Computed values

- NbB₄ (P6₃/mmc, No. 194): SevenNet-l3i5 (machine-learned potential) volume 9.1 Å³ per atom